Simulation summary

- (100)-oriented Y2Sb surface (space group P4/nmm), 11.0 Å film: r2SCAN+SOC (remark: doubtful: it includes the strain energy of another functional's geometry) surface energy per unit area 1.02 J/m^2
- Rb2KCu3AsP (space group R3m): PET-OMAD-S (machine-learned potential) average volume per atom 25.2 A^3/atom
- VIr3 (space group Pm-3m), (311) surface, 4.6 Å film: DFT-HSE06 calculated E_gap 0.00 eV
- V4CrMn (space group P4/mmm): DFT-r2SCAN a 2.891 angstrom, unit-cell parameter c 8.845 angstrom, density 6.980 g/cc, mean nearest-neighbour distance 2.485 angstrom, closest atom–atom distance 2.479 angstrom
- PdPtSn (space group P31m), neutral C interstitial (C_i), 27-atom cell: DFT-HSE06 electronic density of states near the Fermi level (within about 0.4 eV) 0.203 states/eV per atom
- B1 ScS, Ge substitutional on Sc (Ge_Sc), 1 in 16: DFT-r2SCAN a 5.224 angstrom, doped-site bond distance d_avg, averaged over the 6 nearest neighbours 2.594 angstrom, atomic volume change ΔΩ/Ω0 0.855 %
- Zr2Pt3Se10 (space group C2/m), sheet, 1 layer: r2SCAN+D3(BJ) (remark: doubtful) me* 0.45 m_e
- (101)-oriented La3V2N6 surface (space group I4/mmm), 3.8 Å film: DFT-r2SCAN surface energy per unit area 1.24 J/m^2
- (100)-oriented AgSbS2 surface (space group Pnma), 9.3 Å film: DFT-r2SCAN E_vac − E_VBM 5.75 eV
- HgSnS (space group P3m1): DFT-HSE06 (remark: doubtful: it includes the strain energy of another functional's geometry) formation energy per atom -0.17 eV atom⁻¹
- Na2NiPbO4 (space group P2/m), neutral Pb-on-Ni antisite defect (Pb_Ni), 32-atom cell, from the pure elements: r2SCAN+rVV10 (remark: doubtful: it includes the strain energy of another functional's geometry) E_f 1.59 eV
- Co2PdNi (space group P-6m2), neutral C interstitial (C_i), 36-atom cell: DFT-PBEsol electronic density of states near the Fermi level (within about 0.4 eV) 1.136 states/eV per atom, near-EF spin polarization -64.05 %, maximum spin magnetic moment on a single atom 1.826 μB